Compound & Space group & System & Theory & Remark & Result \\
\hline
Hf5C2N3 & I4/mmm & +2.4% uniaxial strain along [001] & DFT-LDA & - & DOS near EF (about ±0.2 eV) 0.247 states/eV per atom \\
ZnIn & Pm-3m & - & r²SCAN & - & mean atomic volume 20.6 Å3/atom \\
phenacite-type germanium(IV) nitride & - & -1% uniaxial strain along [0001] & GGA-PBE & - & me* 0.24 m_e \\
K2NaScF6 & P4/mmm & P4/mmm order with 67% unlike pairs & r²SCAN & doubtful: it includes the strain energy of another functional's geometry & energy difference ΔE with respect to the Fm-3m ordered configuration 60.00 meV/atom \\
ScCuCr2S4 & P4/mmm & at 2.5 GPa & r²SCAN & - & net magnetic moment μ 0.00 μB per atom \\
wurtzite beryllia & P6_3mc & +2.4% biaxial strain in the (10-10) plane, other dimensions held & MACE-MPA-0 (machine-learned potential) & - & minimum optical phonon frequency ω_min at the Γ point (imaginary modes negative) 300.5 cm⁻¹ \\
Ni2AuAg & Pmm2 & -2% uniaxial strain along [100] & GGA-PBEsol & - & lattice parameter a 2.662 Å; lattice parameter b 4.337 Å; lattice parameter c 4.753 Å; density 12.78 g cm⁻³; mean NN distance 2.656 Å; smallest first-neighbour distance of silver 2.662 Å \\
cuprite (dicopper oxide) & - & +3% uniaxial strain along [111] & MACE-MPA-0+D3(BJ) (machine-learned potential) & - & total energy per atom referenced to zero strain 0.189 meV/atom; uniaxial stress σ (positive in tension) 0.053 GPa \\
CSi7 & R3m & - & DFT-LDA & - & mean atomic volume 17.1 Å3/atom \\
Au4GaPb & R3 & - & RPBE & - & DOS near EF (about ±0.2 eV) 0.355 states/eV per atom \\
K3Mn2ZnF9 & P4/mmm & - & PBE+U & - & mean atomic volume 15.1 Å3/atom \\
GeSc2Se2Te2 & R3m & - & PET-MAD-S 1.6 (machine-learned potential) & - & bulk modulus B0 21 GPa \\
CaNi2Si2 & I4/mmm & - & DFT-LDA & - & DOS near EF (about ±0.2 eV) 0.578 states/eV per atom \\
Ti5RuAlC3 & R3m & +1% uniaxial strain along [0001] & r²SCAN & - & mean atomic volume 12.7 Å3/atom \\
MnSnBi & Fmmm & -0.75% biaxial strain in the (010) plane & GGA-PBE & - & longest Mn bond length in the first coordination shell 2.951 Å; lattice strain perpendicular to the (010) planes 0.546 % \\
Co3Ni2Si10 & Immm & +3% biaxial strain in the (001) plane & GGA-PBEsol & - & longest Co bond length in the first coordination shell 2.343 Å; lattice strain perpendicular to the (001) planes -2.596 % \\
CdZnSn2O6 & R3 & +1% biaxial strain in the (0001) plane & GGA-PBE & - & lattice parameter a 5.533 Å; lattice parameter c 14.57 Å; density 6.591 g cm⁻³; mean NN distance 2.096 Å; smallest first-neighbour distance of cadmium 2.241 Å; longest Cd bond length in the first coordination shell 2.518 Å \\
NaFeO2 & R-3m & - & GGA-PBEsol & - & net magnetic moment μ 0.25 μB per atom \\
WN & P63/mmc & -1.5% biaxial strain in the (0001) plane & DFT-LDA & - & DOS near EF (about ±0.2 eV) 0.312 states/eV per atom \\
Hf3NbO8 & Pmm2 & - & GGA-PBEsol & - & density 9.688 g cm⁻³; mean NN distance 2.050 Å; lattice parameter a 3.562 Å; lattice parameter b 7.112 Å; lattice parameter c 5.117 Å; avg. NN distance at the Nb site (4 neighbors) 2.033 Å \\
ferruccite (sodium fluoborate) & Cmcm & - & GGA-PBEsol & - & total (electronic + ionic) dielectric constant 4.7 \\
GaAlN2O8 & C2 & +1.6% biaxial strain in the (001) plane & GGA-PBE & - & calculated band gap 4.14 eV \\
TiTaSiGe & Pmmm & -2% biaxial strain in the (001) plane & r²SCAN & - & lattice parameter a 3.527 Å; lattice parameter b 4.554 Å; lattice parameter c 7.665 Å; density 8.887 g cm⁻³; mean NN distance 2.591 Å; smallest first-neighbour distance of tantalum 2.629 Å \\
Bi5SbSeTe8 & - & atomically thin sheet & PBE0@PBE & - & calculated Eg (direct) 2.089 eV \\
gold monobromide & - & atomically thin sheet, +6% uniaxial strain in its plane, at right angles to a shortest lattice vector, other dimensions held & HSEsol & - & IP 6.10 eV \\
NbMoAs4 & Cm & - & SCAN & doubtful: it includes the strain energy of another functional's geometry & formation energy from the elements -0.41 eV per atom \\
cubic perovskite cesium lead tribromide & - & - & GGA-PBE & - & formation energy from the elements -1.40 eV per atom \\
AgNaBeF4 & P6_3 & - & MS2 & doubtful & hole eff. mass (directional harmonic avg.) 7.617 m_e \\
Sr2TiBiO6 & P4/mmm & - & GGA-PBEsol & - & DOS near EF (about ±0.2 eV) 0.096 states/eV per atom \\
PbBiInTe4 & I-4m2 & - & MACE-MPA-0 (machine-learned potential) & - & minimum optical phonon frequency ω_min at the Γ point (imaginary modes negative) -62.96 cm⁻¹ \\
Co3Au3Al2 & Fmmm & - & EAM (force field) & without LO-TO splitting & highest phonon wavenumber at q = 0 (without LO–TO splitting) 298 cm⁻¹ \\
TaWCrC & P-3m1 & - & PET-OMat-S (machine-learned potential) & - & minimum optical phonon frequency ω_min at the Γ point (imaginary modes negative) 28.98 cm⁻¹ \\